| crystal | system | theory | remark | segregation energy (mid-slab reference, negative values favourable) [eV per N] |
|---|---|---|---|---|
| a free-standing (101) film of 6 cation layers cut from tetragonal (P42/nmc) HfO2 | indexed on a 3.6 × 3.6 × 5.2 Å cell, bare, doped with 2 N for O and 1 O vacancy per 45 Å² cell, dopants in the second cation layer | one-shot HSE06 on r²SCAN+rVV10 orbitals and geometries | the same calculation in r2SCAN+rVV10 missed its lab check; the doped film is only metastable; the doped film is only metastable with the dopants in the middle | -0.574 |